- rhombohedral Ru2Nb3N5 [No. 166]: r2SCAN+D3(BJ)-ATM density of states within about 0.2 eV of the Fermi level 0.291 states/eV per atom
- orthorhombic AgCuAl2 [No. 25], under uniaxial strain of +4.5% in the [001] direction, other dimensions fixed: PBE+D4 density of states within about 0.2 eV of the Fermi level 0.268 states/eV per atom, mean Fermi velocity 8.280 10⁵ m/s, energy relative to the unstrained cell 12.14 meV/atom, uniaxial stress, positive in tension 5.363 GPa
- Janus PtSSe [P3m1]: PBE+D3(BJ) (remark: doubtful) density of states within about 0.2 eV of the Fermi level 0.149 states/eV per atom
- monoclinic AlAg [No. 12]: DFT-r2SCAN density of states within about 0.2 eV of the Fermi level 0.351 states/eV per atom, mean Fermi velocity 9.613 10⁵ m/s
- hexagonal ordered Ca0.75Sr0.25 [No. 194], in the Ba3Sr lattice: DFT-PBEsol (remark: doubtful) density of states within about 0.2 eV of the Fermi level 1.255 states/eV per atom
- Hf2CN [R-3m], -3% biaxial strain in the (0001) plane, other dimensions held: DFT-PBEsol density of states within about 0.2 eV of the Fermi level 0.218 states/eV per atom, mean Fermi velocity 9.182 10⁵ m/s, mean in-plane stress, positive in tension -22.86 GPa
- trigonal PbSi2C2Sn [No. 156]: DFT-PBE density of states within about 0.2 eV of the Fermi level 0.315 states/eV per atom
- Si3CGe2 [Imm2]: DFT-PBE density of states within about 0.2 eV of the Fermi level 0.082 states/eV per atom
- ordered HfS0.5SeTe0.5, ultrathin sheet: DFT-PBE density of states within about 0.2 eV of the Fermi level 0.194 states/eV per atom
- alpha-tin monoxide: DFT (LDA) density of states within about 0.2 eV of the Fermi level 0.058 states/eV per atom
- trigonal WTi3CN3 [No. 156]: DFT-PBEsol density of states within about 0.2 eV of the Fermi level 0.657 states/eV per atom
- monoclinic TiTaVSi6 [No. 3]: rSCAN density of states within about 0.2 eV of the Fermi level 0.280 states/eV per atom